{"compound": "Ca2Al(OH)6I·2H2O", "space_group": "P1", "method": "r2SCAN+rVV10", "valence band DOS mass [m0]": 9.1, "effective DOS Nv (T = 300 K) [per cm³]": 6.9e+20, "ΔE(VB1–VB2) [eV]": 0.02}
{"compound": "Bi2 Sc6 Si1", "space_group": "P-62m", "method": "DFT (r2SCAN)", "position of the reflectivity dip [nm]": 530, "reflectivity at the dip [%]": 38}